DFT results

A (112̄0)-oriented surface of NbTiN₂ (P3m1) (film thickness 6.4 Å) was studied in DFT (PBE), where its surface energy equals 1.29 J/m².
Within MACE-MPA-0 (machine-learned potential), a (100)-oriented surface of Ba-122 (Ba-122) (film thickness 5.9 Å) is found to have a surface energy of 1.03 J/m².
Within r2SCAN+rVV10, Si on the Al site (SiAl) (site 1 of 2) in InB₂AlP₄ (Amm2) (1-in-4 replacement) is found to have a substitution energy of 1.51 eV.
A (110)-oriented surface of Pb₂SeTe (Pmc2₁) (film thickness 6.3 Å) was studied in MACE-MPA-0 (machine-learned potential), where its surface energy equals 0.09 J/m².
SnGe3S8 (I-42m) was studied in PBE+D3(BJ) (remark: doubtful), where its mean electronic relative permittivity equals 6.546 and its long-wavelength refractive index (mean over directions) equals 2.558.
LaGe₂TaO₈ (I4̄m2) was studied in MACE-MPA-0+D3(BJ) (machine-learned potential), where its bulk modulus equals 181 GPa.
Within optB88-vdW, a (010)-oriented surface of Bi₃SbSeTe₅ (Cm) (film thickness 4.3 Å) (remark: doubtful: it includes the strain energy of another functional's geometry) is found to have a surface energy of 0.38 J/m².
Within HSE06@PBE, a neutral Pb-on-Sn antisite in PbB2SnO6 (R-3) (40-atom cell) is found to have a calculated widest gap near the Fermi level of 3.263 eV and a calculated gap between filled and empty levels of 3.263 eV.
A (100)-oriented surface of hafnium titanate (HfTiO₄) (C2/m) (film thickness 10.0 Å) was studied in PBE+U, where its ionization energy equals 5.61 eV.
Measurements on As2Te3 (C2/m) find a band gap of 1.0 eV (monoclinic, 0 K). Within r2SCAN+D3(BJ), arsenic tritelluride (As₂Te₃) (C2/m) is found to have a calculated band gap of 0.23 eV.
Within HSE06@PBE, Y₂HfGeO₇ (Cm) is found to have a calculated smallest direct gap of 6.123 eV.
A (0001)-oriented surface of ε-Fe₃Ge (film thickness 8.3 Å) was studied in DFT-LDA, where its work function equals 5.03 eV.
Within DFT (PBEsol), a (010)-oriented surface of CoNiB (Ima2) (film thickness 9.8 Å) is found to have a mean distance to the nearest neighbour of 2.014 Å, a distance between the film's outermost nuclei of 8.855 Å and a shortest distance between two atoms of 1.904 Å.
Within DFT (PBEsol), Ti₂ZrSnO₈ (I4̄) (remark: doubtful: the cell and its end members may not have kept one structure) is found to have an energy of mixing from TiZrO4 and TiSnO4 in the I41/a structure of 1.534 meV/atom.
Cd₃HgSTe₃ (P3m1) was studied in PBEsol+D3(BJ) (remark: doubtful: it includes the strain energy of another functional's geometry), where its formation energy equals -0.26 eV per atom.
Pb₂SnGeCl₈ (P2/m) was studied in PET-OMat-S (machine-learned potential), where its formation energy equals -1.16 eV per atom.
A neutral N interstitial (Nᵢ) in anti-NiAs-type niobium mononitride (36 atoms per supercell) was studied in WC, where its density of states within about 0.4 eV of the Fermi level equals 0.211 states/eV per atom.
Within PET-OMat-S+D3(BJ) (machine-learned potential), Pb substituting for Al in Sc2GaAlO6 (R3) (1 in 4) is found to have a substitution energy of 6.95 eV.
Within DFT-LDA, a neutral Li interstitial (Liᵢ) in 2H-silicon carbide (C-rich chemical potentials, 36 atoms per supercell, biaxial ε_∥ = +1.5% in (0001)) (remark: doubtful: it includes the strain energy of another functional's geometry) is found to have a formation energy of 2.24 eV.
Within r2SCAN+D3(BJ), a two-dimensional crystal of SnSTe (P3m1) (3 layers thick) is found to have a mean distance to the nearest neighbour of 2.727 Å, a height between the outermost atoms of 15.87 Å and a mean spacing of the layers of 6.321 Å.
NaLiBaCa₅N₂ (Amm2) was studied in DFT (PBEsol), where its density equals 2.185 g/cm³, its mean distance to the nearest neighbour equals 2.661 Å, its lattice constant a equals 6.267 Å, its lattice constant b equals 7.229 Å, its lattice constant c equals 13.27 Å and its mean distance from Ba to its 2 nearest neighbours equals 2.765 Å.
Within r2SCAN meta-GGA, MnFe2Co2Ni7 (P2/m) is found to have a density of states within about 0.4 eV of the Fermi level of 0.576 states/eV per atom, a spin polarisation near the Fermi level of -46.75 %, a largest spin moment on one atom of 3.446 μB and an energy of mixing from Mn3Co2Ni7 and Fe3Co2Ni7 in the P2/m structure of 1.909 meV/atom.
A neutral H interstitial (Hᵢ) in tungsten (W) (32 atoms per supercell) was studied in rSCAN, where its density of states within about 0.4 eV of the Fermi level equals 0.427 states/eV per atom.
A neutral In-on-Te antisite in In2Ga2Se3Te (P3m1) (32-atom cell) was studied in PBE+D3 (remark: doubtful), where its net spin moment of the cell equals 0.969 μB.